DFT results

r2SCAN shifted to the HSE06 gap predicts that Zr₂Na₄Ge₃O₁₂ (R3̄c) has a direct absorption edge (α = 1 μm⁻¹) of 6.17 eV, a calculated onset energy in excess of the band gap E_g of 0.58 eV, a direct absorption edge (α = 10 μm⁻¹) of 6.65 eV, an α at 589 nm (direct transitions only) of 0.00 per μm and a photovoltaic efficiency limit of a 0.5 μm film from direct optical transitions of 0.0 %.
r2SCAN+U predicts that NaNpO₅P (C2/c) has a hull distance of 22 meV per atom and a D_calc of 5.32 g/cm3.